Calculated properties

| crystal | symmetry | system | theory | remark | result |
|---|---|---|---|---|---|
| clean (110) surface of tungsten | - | MoO2Cl2 adsorbed on a full inhibitor layer of butanethiol (bound by BuSH → C4H9* + S* + ½ H2; 2.7 per nm²), 1.48 nm² slab cell, gas phase at 10 Pa | transition-state theory on optB88-vdW//r2SCAN+rVV10 | not checked against measurements; the adsorbed precursor is ionized, so this holds only at about one per cell; with estimated vibrations | log10 of the equilibrium fractional coverage by the intact molecule, ignoring reactions (400 °C) -5.9 |
| AlN(0001) with 75% of the surface Al atoms terminated by NH2 and 25% by NH3, after adsorption of 6.0 HF/nm² | - | cell area 1.00 nm² | r2SCAN+rVV10 | the polar slab has an unscreened field | mean Bader charge before the modification (lifted surface N bonded to 1 H of the added atoms) -1.51 e; mean Bader charge after the modification (lifted surface N bonded to 1 H of the added atoms) -1.13 e |
| surface reaction CHCO_ads → CHC_ads + O_ads on single-crystal Pt(111) | - | - | RPBE//rev-vdW-DF2 | not checked against measurements | reaction energy (each species adsorbed separately) 2.02 eV |
| (010)-oriented monoclinic HfO2 between two (001)-oriented TiN electrodes with O added at an areal density of 3.7 nm⁻² | - | Ti atom (bonded to 5 N at 2.00 to 2.12 Å and 1 O at 2.18 Å; bonded to the added O; 2.1 Å into the electrode from the electrode's outer plane) at O on N's site (4.2 Å into the electrode from the electrode's outer plane) in a stack | r2SCAN ΔSCF | atoms' shifts narrowly missed their lab check; one small model of the interface | core-level Ti 2p3/2 binding energy (from the Fermi level, calibrated to one measured line) 455.12 eV; core-level Ti 2p binding-energy shift (relative to the mean line inside the electrode without the defect) 0.15 eV |
| gold (Au) | Fm-3m, no. 225 | Cd substituting for Au at the unstable stacking fault for 1/6[11-2] slip on (111) | r²SCAN | - | Bader charge of Cd (on the site nearest the fault plane) 0.71 e; distance from Cd to its nearest atom (on the site nearest the fault plane) 2.863 Å; Bader charge of Cd (far from the fault) 0.72 e; distance from Cd to its nearest atom (far from the fault) 2.919 Å; relaxation volume (far from the fault) 1.8 Å³ |
| OH-terminated amorphous SiO2 (4.1 OH nm⁻²) | - | reaction O-H* + Mo(NtBu)2(NMe2)2 → O-Mo(NtBu)2(NMe2)* + HNMe2 (Mo(NtBu)2(NMe2)2 = bis(tert-butylimido)bis(dimethylamido)molybdenum) at a full inhibitor layer of acetic acid (bound by AcOH + OH* → C2H3O2* + H2O; 3.4 per nm²), less one molecule per cell,, 1.45 nm² slab cell, gas phase at 10 Pa | transition-state theory on r2SCAN+rVV10 | not checked against measurements; an unconfirmed saddle; one patch of a glass that a learned potential made; the slab has a lower form; with estimated vibrations | Arrhenius activation energy of the reaction from the adsorbed state (250 °C) 0.06 eV; log10 of the prefactor of the reaction from the adsorbed state in s⁻¹ (250 °C) 12.4; log10 of the rate constant of the reaction from the adsorbed state in s⁻¹ (250 °C) 11.8; log10 of the reverse rate constant in s⁻¹ (250 °C) 10.9; log10 of the reaction probability per collision (250 °C) -0.2 |
| amorphous indium zinc oxide with an atomic In:Zn ratio of 1:5 | - | Zn atom (neighbours O at 1.86, 1.93, 2.00 and 2.06 Å; nearest metal In at 2.93 Å; 4.37 Å from the defect) at interstitial H (charge 0; as H on metal; nearest metals Zn at 1.7 Å, Zn at 1.7 Å, In at 2.8 Å, Zn at 3.0 Å and In at 3.0 Å) | r²SCAN | a learned potential made the glass; the structure isn't a minimum in HSE06; this form is never the stable one in HSE06 | net s spin on the atom (in its PAW sphere) -0.009 electrons; net p spin on the atom (in its PAW sphere) -0.003 electrons; net d spin on the atom (in its PAW sphere) 0.069 electrons |
| Si(100)-(2×1), with one OH and one H on each dimer, and every OH on the same side of the row | - | F atom (bonded to Si of the surface; one of 2 alike) of reacted SF6 (split into F4S (with no bond to the surface) and 2 × F (on Si)), coverage 0.85 per nm² | PBEsol ΔSCF on r2SCAN+rVV10 geometries | not checked against measurements; other products may be lower | core-level F 1s binding-energy shift (relative to F bonded to S in gaseous SF6) -4.71 eV |